DFT results

LAK on r2SCAN geometries run on reduced-density amorphous InGaZnO4 (ρ = 4.75 g cm⁻³), O atom (bonded to 2 In and 1 Ga at 1.85 to 2.30 Å), defect-free, quenched sample 3 (remark: such values missed their lab check; a learned potential made the glass) finished: ¹⁷O quadrupolar coupling constant C_Q = 4.49 MHz